Calculated properties

isolated Cu adatom on W(110) with 25% Pd in the top layer by r²SCAN+rVV10 (remark: the added element's arrangement is assumed) => nearest-neighbor W distance at the lowest-energy site 2.51 Å, Δz from the clean surface's topmost atom, at the most stable binding site 1.72 Å, Bader charge at the lowest-energy site -0.21 e, absolute value of the Hirshfeld-projected spin moment on the adatom, most stable site 0.00 μ_B